Within LDA, Ba:HfO$_2$ in the antipolar Pbca phase, 3.12 cation% Ba, with compensating V_O on 1.56% of O sites (coherent with the (111) plane of the polar phase at -3% biaxial strain, in its own most stable orientation, one SQS supercell (Hf$_{31}$BaO$_{63}$)) (remark: not checked against measurements) is found to have an energy relative to the polar Pca21 film of -37.6 meV per formula unit.
Within HSE06 + Boltzmann transport with a constant relaxation time, B$_5$Cu$_3$Pt$_9$ (P$\bar{6}$2m, hexagonal) (cell and coordinates from the r²SCAN meta-GGA) (remark: the same calculation in r2SCAN missed its lab check on Hall coefficients for a constant mean free path; the mean Hall coefficient's sign depends on the scattering that is assumed; so anisotropic that a polycrystal's value can lie far from the mean) is found to have an ordinary weak-field Hall coefficient at 295 K (negative if electron-like) (field along a) of -0.220 ×10⁻¹⁰ m³/C, an ordinary weak-field Hall coefficient at 295 K (negative if electron-like) (field along c) of 10.1 ×10⁻¹⁰ m³/C and an ordinary weak-field Hall coefficient at 295 K (negative if electron-like) (averaged over directions) of 3.23 ×10⁻¹⁰ m³/C.
Within DD-PBE0 on HSE06 geometries, Mg on Si's site next to interstitial H in 4H-SiC (P63mc) (4H polytype, charge 0, spin 1/2, on the quasi-cubic site of Si, about C1 symmetry, nucleus: C with 4 Si at 1.88 to 1.90 Å, 2.84 Å from the atom with the most spin) is found to have an isotropic ¹³C hyperfine coupling a of 10.1 MHz, an axial ¹³C hyperfine coupling b (A∥ = a + 2b) of 10.5 MHz and a net spin on the atom (in its Voronoi cell) of 0.091 electrons.
Within ωB97M-V//ωB97X-D3(BJ), the gas-phase dissociative electron attachment e⁻ + Mo(MeCp)(NO) → Mo(MeCp) + NO⁻ (remark: not checked against measurements; a ground state's spin is unsure) is found to have a thermochemical threshold energy at 0 K of 3.11 eV.
the gas-phase reaction Al(N(CH3)2)2(iPr-amd) → AlH(N(CH3)2)(iPr-amd) + CH3NCH2 (iPr-amd: N,N'-diisopropylacetamidinate) was studied in ωB97M(2)//PBE0-D3(BJ) (remark: not checked against measurements), where its reaction enthalpy at 298 K equals 164.6 kJ/mol.
The etch step NF3(g) → F (on 1 Si) + NF2 (on 1 Si) (NF3 breaking its N-F bond) on bare NiSi(010), in the setting Pnma, whose b is the shortest axis (1.13 nm² cell) was studied in transition-state theory on r²SCAN+rVV10 (remark: not checked against measurements; the surface is metastable, as it has a lower form), where its log10 of the rate of crossing the barrier in s⁻¹ (from the gas at 1 Torr, per free site, 250 °C) equals 4.6, its log10 of the rate of crossing the barrier in s⁻¹ (from the gas at 1 Torr, per free site, 600 °C) equals 3.9, its log10 of the rate constant of crossing the barrier in s⁻¹ (from the adsorbed state, 25 °C) equals 10.7, its log10 of the rate constant of crossing the barrier in s⁻¹ (from the adsorbed state, 250 °C) equals 11.7 and its log10 of the rate constant of crossing the barrier in s⁻¹ (from the adsorbed state, 600 °C) equals 12.2.
An N atom (in N2; bonded to N, and to Mo of the surface) of reacted N2O (split into N2 (on Mo) and O (on Mo)) on Mo(110) surface with a 1/2 ML (2×1) oxygen overlayer in threefold sites (surface coverage 0.89 nm⁻²) was studied in r²SCAN ΔSCF on r²SCAN+rVV10 geometries (remark: other products may be lower), where its core-level N 1s binding energy (from the Fermi level, calibrated to one measured line) equals 400.26 eV.
Within B2GP-PLYP-D3(BJ)//ωB97X-D3(BJ), the gas-phase ion-pair formation e⁻ + SiCl2(OH2) → SiCl2⁻ + H2O⁺ + e⁻ (remark: not checked against measurements) is found to have a thermochemical threshold energy at 0 K of 11.73 eV.
An O atom (bonded to 2 In, 1 Ga and 1 Zn; 3.34 Å from the defect) at an O vacancy (charge +2; the missing O was bonded to 1 In, 2 Ga and 1 Zn; nearest metals Ga at 2.1 Å, In at 2.2 Å, Ga at 2.3 Å, Zn at 2.4 Å and Ga at 3.6 Å) in melt-quenched amorphous InGaZnO$_4$ (quench rate 270 K/ps) was studied in LAK on r²SCAN geometries (remark: such values missed their lab check; a learned potential made the glass), where its quadrupole coupling C_Q of ¹⁷O equals 3.25 MHz.
The reaction [C4H4S]* + Ru(tmm)(CO)3 → [C4H4S]Ru(tmm)(CO)2* + CO (Ru(tmm)(CO)3 = tricarbonyl(trimethylenemethane)ruthenium) at a full inhibitor layer of thiophene (bound by thiophene → C4H4S*; 2.5 per nm²), less one molecule per cell, on pristine Ru(0001) (1.57 nm² of surface per supercell) was studied in rev-vdW-DF2//r²SCAN+rVV10 (remark: not checked against measurements; the top may be a constrained point on the way into the layer), where its transition-state energy (relative to the separated reactants) equals -0.23 eV.
Within LAK ΔSCF on r²SCAN geometries, an O atom (neighbours Ga at 1.86 Å (which has 4 O), Zn at 1.99 Å (4 O), In at 2.24 Å (5 O)) in amorphous In-Ga-Zn-O (In:Ga:Zn = 1:2:1) (pristine structure from quench run 3) (remark: not checked against measurements; a learned potential made the glass) is found to have a core-level O 1s binding-energy shift (relative to its element's mean in the defect-free film) of 0.10 eV.
Within PBE0-D3(BJ) on r²SCAN+rVV10 geometries, one N2 molecule in hydrogenated amorphous silicon nitride (SiN:H) with 20% H (modelled as Si44N62H26) (at one cell's lowest site, centred 2.13 Å from the nearest atom of the undisturbed glass, closest contact N to H 2.11 Å) (remark: not checked against measurements; the glass is a bond-switching model; for the intact gas, which may also react with the glass) is found to have a solution energy (from the free gas, negative if bound) of 0.37 eV.
decomposition of adsorbed CH$_3$NH to adsorbed CH$_3$ and adsorbed NH on Co/Si-terminated CoSi$_2$(110) was studied in optB88-vdW//rev-vdW-DF2 (remark: not checked against measurements), where its reaction energy (each species adsorbed separately) equals -0.31 eV.
The Al vacancy in zinc-blende aluminium phosphide (defect charge -3, conc. 1E20 cm-3, temp. 300 K, relaxation-time approx., w/o free-carrier scattering) was studied in r²SCAN + T-matrix and Boltzmann transport (remark: this method missed its lab check on dopants that give free carriers; the defect's scattering is probably a little low; the change in the bonds probably reaches beyond the atoms calculated; a lower structure may have been missed; this charge state may not be the stable one), where its phonon frequency (below which 50% of the heat is carried) equals 2.1 THz and its phonon mean free path (below which 50% of the heat is carried) equals 290 nm.
gaseous ZrCl2Br (name: bromodichlorozirconium) was studied in ωB97X-D3(BJ), where its Hirshfeld charge on the Zr atom equals 0.55 e, its Hirshfeld charge on each Cl atom equals -0.19 e, its Hirshfeld charge on the Br atom equals -0.17 e, its Hirshfeld spin population on the Zr atom equals 0.96, its Hirshfeld spin population on each Cl atom equals 0.01 and its Hirshfeld spin population on the Br atom equals 0.01.
Within ωB97M-V//ωB97X-D3(BJ), the electron-induced heterolytic cleavage AsHBr → AsBr⁺ + H⁻ in the gas phase (remark: not checked against measurements) is found to have a thermochemical threshold energy at 0 K of 10.69 eV.